According to r2SCAN, Ti4Sn3SrO12 (Amm2, no. 38) has a theoretical density of 5.149 g/cc, an average nearest-neighbor distance of 1.960 Å, a lattice parameter along the a axis of 7.630 Å, a b of 7.592 Å, a c-axis length of 9.210 Å and a mean distance between the Sn site and its first-shell neighbors of 2.442 Å.

According to r2SCAN, LaSiBi2 (P4/mmm, no. 123) (remark: doubtful) has a density of states within about 0.2 eV of the Fermi energy of 0.627 states/eV per atom and a mean magnitude of the group velocity on the Fermi surface of 6.925 10⁵ m/s.

At the MACE-MPA-0 (machine-learned potential) level, Co2Ir4GaAl (P4/mmm) shows a K0 of 259 GPa.

At the r2SCAN level, Ti4CoNi3 (Cm) shows a mean atomic volume of 13.3 Å3/atom.

At the r2SCAN level, BaPdF5 (Immm) (+1% biaxial strain in the (001) plane) shows a mean atomic volume of 19.2 Å3/atom.

At the PBEsol level, ZnCd2Mg3Te6 (P-4m2, no. 115) (+1% strain applied along the [001] axis) shows a strain energy of 0.239 meV atom⁻¹ and a uniaxial tensile stress (negative in compression) of 0.255 GPa.

At the PBEsol level, Ga2Se3S2 (Cm, no. 8) shows a shear modulus (VRH average) of 24.23 GPa, a Hill-averaged Young's modulus of 55.36 GPa, a Poisson's ratio (Voigt–Reuss–Hill average) of 0.142, an aggregate compressional wave velocity VP of 3.543 km s⁻¹ and a S-wave velocity of the polycrystalline material of 2.288 km s⁻¹.

At the SCC-DFTB (tight binding) level, carbon (C) (C2/m, no. 12) (uniaxially strained by +1% along [100], zero transverse strain) shows a CBM effective mass of 0.85 m_0. In the lab, unstrained C (diamond, Fd-3m) shows an electron mass of 0.386 m_e (single crystal, conductivity, time-resolved cyclotron resonance).